Simulation summary

## CoSbTe [P2/m]
r2SCAN+rVV10 results
mean atomic volume: 20.7 Å³/atom